DFT results

crystal & space group & system & theory & remark & result \\
\hline
intermetallic Ti2AgAl3 & Cmmm, no. 65 & - & GGA-PBEsol & - & E_form -0.4 eV per atom \\
platinum palladium selenide (PtPd3Se8) & C2/m, no. 12 & neutral Se interstitial (Se_i), 36 atoms/cell & HSE06 hybrid DFT & - & DOS near EF (about ±0.4 eV) 0.280 states/eV per atom \\
manganese zinc carbide (Mn3ZnC2) & P63/mmc, no. 194 & neutral C antisite on the Zn site (C_Zn), 48-atom host supercell, chemical potentials taken from the elemental phases & HSE06 hybrid DFT & doubtful: it includes the strain energy of another functional's geometry & E_f 3.9 eV \\
intermetallic Ti3WNi2 (1 1 0) & P4/mmm, no. 123 & t_film = 8.7 Å & SOGGA & - & theoretical VBM–CBM gap 0.0 eV \\
Au & Fm-3m & In substituting for Au, 1 in 27 & r2SCAN meta-GGA & - & unit-cell parameter a 4.134 Å; average nearest-neighbor distance at the 12-coordinate dopant site 2.924 Å; relative variation of the volume per atom 0.545 % \\
intermetallic FeGa3 & P42/mnm, no. 136 & Hg at the Ga position (Hg_Ga) (3-fold site), 1 out of 24 & r2SCAN+rVV10 & doubtful: the cells may be in different spin or electronic states, so their differences needn't come from the stated change & theoretical widest DOS gap near the Fermi level EF 0.313 eV; theoretical highest occupied to lowest unoccupied eigenvalue gap 0.313 eV \\
La5B2N4O2 & P-1, no. 2 & Cl at the O position (Cl_O), 1 out of 4 & vdW-DF-C09 & - & DOS near EF (about ±0.4 eV) 0.267 states/eV per atom \\
intermetallic Mg4Bi3 & I-43d, no. 220 & - & HSE12 & - & DOS near EF (about ±0.4 eV) 0.448 states/eV per atom \\
Mg3Y3IrPt2 & P31m & neutral Pt-on-Mg antisite, 27-atom cell & r2SCAN meta-GGA & - & DOS near EF (about ±0.4 eV) 0.584 states/eV per atom \\
intermetallic BaGaAl & P4/nmm, no. 129 & - & rSCAN & doubtful: it includes the strain energy of another functional's geometry & E_form -0.5 eV per atom \\
η-AuSn4 (0 0 1) & Ccce, no. 68 & t_film = 9.8 Å & optB88-vdW & doubtful & DOS near EF (about ±0.2 eV) 0.427 states/eV per atom \\
cubic Mg2Ge (1 1 0) & - & t_film = 9.0 Å & HSE06 hybrid DFT & doubtful: it includes the strain energy of another functional's geometry & specific surface energy 0.8 J/m^2 \\